Cd$_4$BeTe$_5$ [R3m], +2% uniaxial strain along [0001] | DFT (r2SCAN) | strain energy: 2.545 meV per atom | σ$_{uniaxial}$ (tensile > 0): 1.257 GPa